Calculated properties

- Rh2Ni in P-3m1: HSE (remark: doubtful: it includes the strain energy of another functional's geometry) energy of formation -0.01 eV per atom
- rhombohedral AuMgY4Zn2 in R-3m, #166, Mn-for-Mg substitution (MnMg), 1 out of 4: HSE density of states within about 0.4 eV of the Fermi level 0.562 states/eV per atom, spin polarisation near the Fermi level -0.10 %, net spin moment of the cell 4.237 μB, largest spin moment on one atom 4.718 μB
- Pb4SnSe2Te3 in I4mm, (100) surface, 8.9 Å film: HSE ionization potential 4.75 eV
- orthorhombic ordered Hf0.2Ti0.8N in Immm, #71: PET-OMat-S (machine-learned potential) (remark: without LO-TO splitting) top optical phonon 584 cm⁻¹